First-principles data

At the mBEEF level, the (110) surface of Mg2NiAg (P4/mmm) (6.5 Å film) (remark: doubtful: it includes the strain energy of another functional's geometry) shows a γ_surf of 1.10 J/m2.
According to PET-OMat-S (machine-learned potential), AuPd₅ (#123) has a volume of 15.7 Å³ per atom.
At the hybrid DFT (HSE06) level, an AgBiCa(101̄0) slab (#186) (film 4.2 angstroms in thickness) shows a theoretical minimum direct energy gap of 0.906 eV.
At the PET-OMat-S (machine-learned potential) level, the neutral hydrogen self-interstitial (Hᵢ) in BrHPbSe (#12) (24 atoms per supercell, pure elements as reference) (remark: doubtful: it includes the strain energy of another functional's geometry) shows a defect formation energy of 0.98 eV.
At the DFT (r2SCAN) level, C₃NNb₄Ru₄ (#107) shows a near-Fermi-level density of states (DOS, window half-width ≈ 0.4 eV) of 0.604 states/eV per atom, a VRH shear modulus G of 172.9 GPa, a VRH-averaged elastic modulus E of 433.6 GPa, a VRH Poisson's ratio of 0.254, a longitudinal sound velocity v_l (polycrystalline) of 7.475 km s⁻¹ and a v_t (polycrystal) of 4.293 km s⁻¹.
According to hybrid DFT (HSE06), a substitutional selenium impurity at the oxygen site (Se_O) (site 7 of 8) in O₁₁SrTa₂V₂ (#8) (1 in every 22 substituted) has an average distance from the dopant site to its nearest neighbor of 2.280 Å and a ΔV/V (per-atom volumes) of 4.441 %.
At the hybrid DFT (HSE06) level, a substitutional fluorine impurity at the oxygen site (F_O) (next to 1 Ir and 5 Li) in IrLi₄O₅ (#87) (6.67% F substitution) shows a near-Fermi-level density of states (DOS, window half-width ≈ 0.4 eV) of 0.129 states/eV per atom.
According to PBEsol+DMFT, Al2V2O7 (C2/c) has a max. long-lived d moment (PM state) of 0.826 μB, a highest instantaneous on-site magnetic moment of the d electrons of 1.600 μB and a mass enhancement factor of 3.013.
According to DFT (LDA), MAX-phase CGaTi₂ has a near-Fermi-level density of states (DOS, window half-width ≈ 0.4 eV) of 0.396 states/eV per atom.
According to HISS+SOC, Co₂GeHfSi (#63) has a near-Fermi-level density of states (DOS, window half-width ≈ 0.4 eV) of 0.280 states/eV per atom.
At the r²SCAN+D4 level, a scheelite-type BiF₄Li(101) slab (film 4.8 angstroms in thickness) shows an ionization potential of 7.41 eV.
According to hybrid DFT (HSE06), NaCd4P3 (R-3m) has a volume of 23.0 Å³ per atom.
According to r²SCAN+SOC, C15 TaV₂ has a near-Fermi-level density of states (DOS, window half-width ≈ 0.4 eV) of 1.257 states/eV per atom.
According to r²SCAN+D3(BJ), I₂La₂Pb (#164) has a theoretical widest DOS gap near the Fermi level E_F of 0.433 eV and a theoretical E_gap (HOMO-LUMO) of 0.433 eV.
According to vdW-DF3-opt1, Pd5HgP (P4/mmm) has a near-Fermi-level density of states (DOS, window half-width ≈ 0.4 eV) of 0.424 states/eV per atom.
At the DFT-PBEsol level, the (10-10) surface of V4Au2CN (P-3m1) (5.0 Å film) shows a near-Fermi-level density of states (DOS, window half-width ≈ 0.2 eV) of 0.876 states/eV per atom, a spin polarization near E_F of 36.65 % and a largest on-site spin moment of 1.017 μB.